RbSi2P3 [P-4m2]; time-dependent LDA; main peak of electron energy loss by TDDFT: 18.4 eV